DFT results

Q: What does DFT (PBE) give for Ruddlesden–Popper Sr3Ti2O7 in I4/mmm?
A: The theoretical smallest direct gap is 2.171 eV.

Task: estimate the PBE0 result for HfZrTi2O8 in I-4.
Answer: theoretical smallest direct gap 5.667 eV

Q: What does r2SCAN meta-GGA give for K2TaNbO6 in P4/mmm?
A: The theoretical smallest direct gap is 2.417 eV.

Task: estimate the PBE0@PBE result for Cd5HgSTe5 in Cm.
Answer: theoretical smallest direct gap 1.750 eV